Computed values

gaseous SnMe3(NCO)
functional: PBE0-D3(BJ)
interatomic distance between the central tin atom and the carbon atom of the ligand: 2.136 Å
interatomic distance between the central tin atom and the nitrogen atom of the ligand: 2.049 Å
q(Sn) of the central atom, IAO: 1.34 e
net atomic charge of the central tin atom by Bader partitioning: 1.78 e

asymmetric 40.5° grain boundary (5 -14 3)/(-5 -13 6) (Σ23) in bcc Ta
functional: r²SCAN
remark: not checked against measurements
EGB: 1.39 J m⁻²